First-principles data

Fe (space group Fm-3m), +1.5% uniaxial strain along [111], other dimensions held by r²SCAN => mean density of states in a window of roughly ±0.2 eV centred on EF 0.821 states/eV per atom, average band velocity magnitude at EF 4.441 10⁵ m/s, spin polarization near the Fermi level -67.24 %
TiSi (space group Cmmm), +1.5% uniaxial strain along [001] by WC => mean density of states in a window of roughly ±0.2 eV centred on EF 0.546 states/eV per atom, average band velocity magnitude at EF 4.288 10⁵ m/s
GeSeTe, sheet, +0.5% biaxial strain in its plane by PBEsol+SOC => mean density of states in a window of roughly ±0.2 eV centred on EF 0.594 states/eV per atom
BiNb₂S₆ (space group C2/m), -1.5% biaxial strain in the (001) plane by GGA-PBEsol => mean density of states in a window of roughly ±0.2 eV centred on EF 0.273 states/eV per atom, E_strain 4.489 meV atom⁻¹, mean in-plane normal stress in the tension-positive convention -1.882 GPa
NiAg2CuSn4 (space group C2/m) by AM05 => mean density of states in a window of roughly ±0.2 eV centred on EF 0.358 states/eV per atom
CrNb₂TaW₄ (space group R3̄m) by HSE12s => mean density of states in a window of roughly ±0.2 eV centred on EF 0.512 states/eV per atom
CoGe₂Ni₂W (space group P4mm) by HSE06 => mean density of states in a window of roughly ±0.2 eV centred on EF 0.238 states/eV per atom, spin polarization near the Fermi level -40.49 %, maximum atom-resolved spin moment 2.237 μB
O₂Ru (space group C2/m), -0.5% biaxial strain in the (001) plane by GGA-PBEsol => mean density of states in a window of roughly ±0.2 eV centred on EF 0.534 states/eV per atom, E_strain 0.470 meV atom⁻¹, mean in-plane normal stress in the tension-positive convention -1.121 GPa
TiNbZrS3Se3 (space group R3) by TASK => mean density of states in a window of roughly ±0.2 eV centred on EF 0.463 states/eV per atom
Au₂Nb₃ (space group I4/mmm) by vdW-DF2 => mean density of states in a window of roughly ±0.2 eV centred on EF 0.712 states/eV per atom
In₂KO₂Tl (space group Cm), at 4 GPa by r²SCAN => mean density of states in a window of roughly ±0.2 eV centred on EF 0.080 states/eV per atom
Nb₇Sn (space group I4/mmm), +1.2% biaxial strain in the (110) plane by r²SCAN => mean density of states in a window of roughly ±0.2 eV centred on EF 1.147 states/eV per atom, E_strain 3.421 meV atom⁻¹, mean in-plane normal stress in the tension-positive convention 2.390 GPa
Ag₂AuPdSn₆ (space group P2), +1.6% uniaxial strain along [100], other dimensions held by GGA-PBEsol => mean density of states in a window of roughly ±0.2 eV centred on EF 0.410 states/eV per atom, E_strain 1.736 meV atom⁻¹, longitudinal stress in uniaxial tension (+) or compression (−) 1.487 GPa
rutile IrO₂, +6.75% shear strain between [110] and [001] by GGA-PBEsol => mean density of states in a window of roughly ±0.2 eV centred on EF 0.486 states/eV per atom, E_strain 16.76 meV atom⁻¹, shear stress 7.475 GPa
LaPdSi₂ (space group Cmcm), +1.5% biaxial strain in the (001) plane by r²SCAN => mean density of states in a window of roughly ±0.2 eV centred on EF 0.386 states/eV per atom, E_strain 4.755 meV atom⁻¹, mean in-plane normal stress in the tension-positive convention 2.574 GPa
Ba₂OsP₂ (space group I4/mmm), at 4 GPa by rSCAN (remark: doubtful: differences from other cells or methods may come from unequal k-meshes, smearings or other settings) => mean density of states in a window of roughly ±0.2 eV centred on EF 0.430 states/eV per atom